{"formula": "rearranged form of amorphous InGaZnO4 with OH, then modified (added HCl: 5.2 per nm²)", "case": "recoil ejection of H2O from the surface, kick along the outward normal to the group H2O as a whole, which has no covalent bonds to the surface and whose O lies 1.08 Å below the highest atom, 1.16 nm² cell at 0 K", "xc": "PBEsol on r2SCAN geometries", "remark": "not checked against measurements; a learned potential made the glass", "frozen-fragment dissociation energy for loss of neutral H2O [eV]": 1.26}
{"formula": "rearranged form of amorphous Si3N4 with NH2 and NH, then modified (added HCl: 0.9 per nm²)", "case": "recoil ejection of Cl from the surface, kick along the outward normal to the Cl atom, which has 1 Cl-Si bond to the surface and lies 0.42 Å below the highest atom, 1.16 nm² cell at 0 K", "xc": "r²SCAN", "remark": "not checked against measurements; a learned potential made the glass", "energy required to fully detach neutral Cl without re-optimisation of any atomic positions [eV]": 5.01}
{"formula": "initially bare α-Al2O3(0001), then modified (added HF: 0.7 per nm²)", "case": "recoil ejection of F from the surface, outermost F coordinated to 1 Al of the surface, kicked straight out along the normal, lateral cell area 1.37 nm², 0 K", "xc": "r2SCAN+rVV10 on r2SCAN geometries", "remark": "not checked against measurements", "energy required to fully detach neutral F without re-optimisation of any atomic positions [eV]": 7.33}
{"formula": "initially bare MgO(100), then modified (O replaced by 2 F: 2.8 per nm²)", "case": "recoil ejection of F from the surface, kick along the outward normal to the F atom, which has 4 F-Mg bonds to the surface and lies 2.01 Å below the highest atom, 1.41 nm² cell at 0 K", "xc": "HSE06 on r2SCAN geometries", "remark": "not checked against measurements", "energy required to fully detach neutral F without re-optimisation of any atomic positions [eV]": 7.40}
{"formula": "pristine Cu(100)", "case": "recoil ejection of Cu from the surface, outermost Cu with 8 Cu–Cu bonds to the surface, kicked 50° from the outward normal at a random open azimuth, 1.01 nm² cell, 0 K", "xc": "r2SCAN+rVV10 on r2SCAN geometries", "remark": "the same calculation in r2SCAN missed its lab check on differences between elements' cohesive energies", "energy required to fully detach neutral Cu without re-optimisation of any atomic positions [eV]": 4.80}
{"formula": "hydroxylated monoclinic HfO2(-111) (2.3 terminal and 2.3 bridging OH per nm²) with OH replaced by F at 3.1 per nm²", "case": "recoil ejection of Hf from the surface, outward normal kick, Hf site with 6 Hf-O and 1 Hf-F bonds to the surface, 2.01 Å down from the uppermost atom, 1.31 nm² surface cell at 0 K", "xc": "r²SCAN", "remark": "not checked against measurements", "energy required to fully detach neutral Hf without re-optimisation of any atomic positions [eV]": 25.50}
{"formula": "Si0.5Ge0.5(100)-(2×1), with one H on each dimer atom, then modified (added HCl: 4.9 per nm²)", "case": "recoil ejection of H from the surface, kick along the outward normal to the H atom, which has 1 H-Ge bond to the surface and lies 1.98 Å below the highest atom, 1.22 nm² cell at 0 K", "xc": "r²SCAN", "remark": "not checked against measurements", "energy required to fully detach neutral H without re-optimisation of any atomic positions [eV]": 3.25}
{"formula": "H/Al(111) at a coverage of 29.0 atoms/nm²", "case": "recoil ejection of Al from the surface, kick along the outward normal to the Al atom, which has 6 Al-H and 1 Al-Al bonds to the surface and lies 1.93 Å below the highest atom, 0.83 nm² cell at 0 K", "xc": "RPBE on r2SCAN geometries", "remark": "the same calculation in r2SCAN missed its lab check on differences between elements' cohesive energies", "energy required to fully detach neutral Al without re-optimisation of any atomic positions [eV]": 6.53}